DFT results

Crystal	Case	Theory	Remark	Result
junction between KTaO3 and La0.5Bi0.5ScO3, (001) orientation, at the in-plane lattice constant of KTaO3	-	a dielectric-dependent hybrid+SOC	-	valence-band offset (KTaO3 minus La0.5Bi0.5ScO3) -0.963 eV; calculated bandgap of KTaO3 3.775 eV; calculated bandgap of La0.5Bi0.5ScO3 3.815 eV
cubic PbTiO3(100)/Bi2GeO5(100) stack	-	r²SCAN+rVV10	-	ideal work of separation (W_sep) 1.73 J m-2; shortest film–substrate distance 1.98 angstrom; interface dipole Δ -0.36 eV
Ni_W substitutional defect at the interface between WSi2(110) and Si(111)	1.95×10¹⁴ per cm²	HSE	another sort of site lies lower; the contact is strongly strained; a lone dopant may differ; an idealized interface; the same calculation in r2SCAN failed its lab check	interface segregation energy with respect to a bulk-like site in WSi2 -1.08 eV
Si(001)/SiO2 interface with interstitial Fe, abrupt model	1.69×10¹⁴ per cm²	r²SCAN	energies inside the oxide are probably several eV too high; an idealized interface; this method failed its lab check	energy of an interstitial in bulk Si relative to the main interface site -0.18 eV; energy of an interstitial at the interface relative to the main interface site 0.00 eV; energy change on moving the impurity from the main interface site to the O site in the bulk of SiO2 2.45 eV; energy difference, bulk interstitial in SiO2 minus principal interface site 2.66 eV
junction between GaAs and AlGaAs (Al content 62.5%), (001) orientation, at the in-plane lattice constant of GaAs	-	HSE06+SOC	-	conduction-band offset (Al0.625Ga0.375As minus GaAs) 0.290 eV; valence-band offset (GaAs minus Al0.625Ga0.375As) 0.361 eV; calculated bandgap of GaAs 1.304 eV; calculated bandgap of Al0.625Ga0.375As 1.955 eV
Ga in place of Ge or Si at the interface of SiO2 on Si0.75Ge0.25(001)	1.66×10¹⁴ per cm²	HSE	a nearly equal site gives another shift; energies inside the insulator are largely the cost of charging the slab; an idealized interface; this method failed its lab check	energy change on moving the impurity from the main interface site to the Si site in the bulk of Si0.75Ge0.25 0.08 eV; relative energy ΔE at the substitutional Ge site in the third atomic layer of Si0.75Ge0.25 (main interface site taken as zero) 0.03 eV; relative energy ΔE at the substitutional Si site in the third atomic layer of Si0.75Ge0.25 (main interface site taken as zero) 0.00 eV
Si3Ge(112) [diamond structure (110)]/Mg2Si(110) stack	-	r²SCAN+rVV10	-	ideal work of separation (W_sep) 1.89 J m-2; shortest film–substrate distance 2.39 angstrom; interface dipole Δ 1.06 eV
CeO2(110)/AlGaAs2(100) [zincblende (110)] stack	-	r²SCAN+rVV10	-	ideal work of separation (W_sep) 2.01 J m-2; shortest film–substrate distance 1.76 angstrom; interface dipole Δ -1.75 eV